Simulation summary

| Crystal | Space group | System | Theory | Remark | Result |
|---|---|---|---|---|---|
| baddeleyite-type hafnium oxide | - | pair made of Y substituting for Hf and an O vacancy (YHf–VO) | HSE06 | - | association energy (EF at midgap, isolated defects minus complex) 0.78 eV; association energy (EF at the CBM, isolated defects minus complex) -0.26 eV; association energy (neutral defects, isolated defects minus complex) 4.09 eV |
| α-quartz SiO2 | P3221 | C on Si's site next to interstitial Cu | r2SCAN | C_Si–Cu_i can rearrange into a lower defect | association energy (C_Si (q = 0) + Cu_i (q = +2) → (C_Si-Cu_i) (q = +2), isolated defects minus complex) 0.87 eV; association energy (C_Si (q = 0) + Cu_i (q = +1) → (C_Si-Cu_i) (q = +1), isolated defects minus complex) 0.23 eV; association energy (C_Si (q = 0) + Cu_i (q = 0) → (C_Si-Cu_i) (q = 0), isolated defects minus complex) 2.07 eV |
| monoclinic ordered Hf0.5Zr0.5O2 | Pc, no. 7 | pair made of Al substituting for Hf and La substituting for Hf (AlHf–LaHf), chemically ordered alloy | HSE06 | the host may rearrange around Al_Hf–La_Hf(+1); the host may rearrange around La_Hf(+1) | association energy (Al_Hf (q = 0) + La_Hf (q = +1) → (Al_Hf-La_Hf) (q = +1), isolated defects minus complex) 1.45 eV |
| monoclinic ZrO2 | P21/c | Nb on Zr's site next to Sr on Zr's site | PBE0 | the host may rearrange around Nb_Zr–Sr_Zr(+1); the host may rearrange around Sr_Zr(0) | association energy (Nb_Zr (q = +1) + Sr_Zr (q = 0) → (Nb_Zr-Sr_Zr) (q = +1), isolated defects minus complex) 0.16 eV |
| diamond cubic silicon | - | pair made of substitutional S and a N interstitial defect (S_Si–N_i) | HSE06 | - | association energy (EF at the VBM, isolated defects minus complex) 0.82 eV; association energy (EF at midgap, isolated defects minus complex) 1.86 eV; association energy (EF at the CBM, isolated defects minus complex) 1.39 eV; association energy (neutral defects, isolated defects minus complex) 1.67 eV |
| sapphire (alumina) | - | pair made of Ge substituting for Al and an O vacancy (GeAl–VO) | HSE06 | Ge_Al–v_O(-3) can rearrange into a lower defect; Ge_Al–v_O can rearrange into a lower defect; some electrons of Ge_Al(-3) may be the host's own | association energy (Ge_Al (q = -3) + V_O (q = 0) → (Ge_Al-V_O) (q = -3), isolated defects minus complex) 3.35 eV |
| β-gallium oxide | C2/m, no. 12 | pair made of Be substituting for Ga and N substituting for O (BeGa–NO) | PBE0 | Be_Ga–N_O(+4) has rearranged away from the named sites; Be_Ga–N_O(+4) may not be converged; the host may rearrange around Be_Ga–N_O(+4) | association energy (Be_Ga (q = 0) + N_O (q = +4) → (Be_Ga-N_O) (q = +4), isolated defects minus complex) 2.35 eV |
| monoclinic IGZO | P2/m, no. 10 | pair made of Mg substituting for Zn and an In vacancy (MgZn–VIn), chemically ordered alloy | HSE06 | Mg_Zn–v_In(-3) can rearrange into a lower defect; Mg_Zn–v_In can rearrange into a lower defect | association energy (Mg_Zn (q = 0) + V_In (q = -3) → (Mg_Zn-V_In) (q = -3), isolated defects minus complex) -0.04 eV |
| 4H-silicon carbide | - | pair made of Mg substituting for Si and a Si vacancy (MgSi–VSi) | r2SCAN | Mg_Si–v_Si can rearrange into a lower defect; v_Si can rearrange into a lower defect | association energy (Mg_Si (q = +1) + V_Si (q = 0) → (Mg_Si-V_Si) (q = +1), isolated defects minus complex) 0.65 eV |